Computed values

[LAK + Boltzmann transport with a constant relaxation time] monoclinic Ta2NiSe7 [C2/m], r2SCAN structure, axes b < a < c (remark: the same calculation in r2SCAN missed its lab check on Hall coefficients for a constant mean free path; without dispersion, so weakly bound layers or chains may lie too far apart; its Fermi surface is small, so slight doping could change this greatly; so anisotropic that a polycrystal's value can lie far from the mean): ordinary R_H at 295 K (low-field limit, directional average, negative if electron-like) = 53.4 ×10⁻¹⁰ m³/C